DFT (r2SCAN) run on CaMnSn (space group P4/nmm) finished: ⟨q_Bader⟩(Ca) = 1.38 e, ⟨q_Bader⟩(Mn) = 0.30 e, ⟨q_Bader⟩(Sn) = -1.68 e
DFT (r2SCAN) run on Sr2Au3GaAl4 (space group P-4m2) finished: ⟨q_Bader⟩(Sr) = 1.39 e, ⟨q_Bader⟩(Au) = -2.51 e, ⟨q_Bader⟩(Ga) = -0.94 e, ⟨q_Bader⟩(Al) = 1.42 e
DFT (r2SCAN) run on Na3Cr3VSe8 (space group R-3m) finished: Vzz(Na) = -0.35 ×10²¹ V/m², Na-site field-gradient asymmetry parameter = 0.63, Na quadrupolar coupling constant CQ (absolute value) = 0.887 MHz, highest nuclear quadrupole resonance frequency of sodium = 0.472 MHz, Vzz(Cr) = 0.29 ×10²¹ V/m², Cr-site field-gradient asymmetry parameter = 0.48
DFT (r2SCAN) run on Ba2PdAu3Al4 (space group P-4m2) finished: unscreened intraband plasma energy = 4.21 eV, lowest principal unscreened plasma frequency = 3.23 eV, energy of the lowest plasmon mode = 10.14 eV, localized surface plasmon resonance quality factor −ε1/ε2 at 633 nm = 0.70, percentage of solar radiation absorbed by an opaque slab = 33 %, T_vis of a 10 nm film = 30 %
DFT (r2SCAN) run on Na2Hf2ZrS6 (space group C2/m) finished: volume-normalised absorption cross-section of a small spherical particle in water over 400–700 nm = 4.2 μm²/μm³, volume-normalised absorption cross-section of a small spherical particle in water over 700–1350 nm = 20 μm²/μm³
hybrid DFT (HSE06) run on LaNpO5 (space group C2/c) finished: theoretical band gap Eg = 3.06 eV
DFT (r2SCAN) run on La2Pd4GaAs3 (space group P-4m2) finished: imaginary part of the interband dielectric function at 0.5 eV = 55, imaginary part of the interband dielectric function at 0.75 eV = 35, imaginary part of the interband dielectric function at 1 eV = 24, imaginary part of the interband dielectric function at 1.25 eV = 15, imaginary part of the interband dielectric function at 1.5 eV = 14, imaginary part of the interband dielectric function at 2 eV = 11
DFT (r2SCAN) run on NbPd2Pt5 (space group I4/mmm) finished: Nb–Pt nearest-neighbor distance = 2.75 Å, minimum Pt–Pt interatomic distance = 2.75 Å, Pd–Pt nearest-neighbor distance = 2.79 Å
DFT (r2SCAN) run on Gd2Au (space group Pnma) finished: size of the spin moment per gadolinium atom with spin-orbit interaction included = 7.17 μ_B
DFT (r2SCAN) run on Ba7Au4O (space group C2/m) finished: mean Bader basin volume V_Bader of Ba = 32.7 Å^3, mean Bader basin volume V_Bader of Au = 46.9 Å^3, mean Bader basin volume V_Bader of O = 22.1 Å^3
DFT (r2SCAN) run on MoCrCo2 (space group P4/mmm) finished: Mo 4d contribution to N(EF) in states per eV per Mo atom = 0.47, Cr 3d contribution to N(EF) in states per eV per Cr atom = 0.88, Co 3d contribution to N(EF) in states per eV per Co atom = 0.46
r2SCAN+U+rVV10 shifted to the HSE06 gap run on CsTlMnCl4 (space group P21/m) finished: n (E ∥ b, λ = 589 nm) = 1.82, n(589 nm) at 47° from the a axis = 1.85, index of refraction at 589 nm for light polarized 23° from the c-axis = 1.87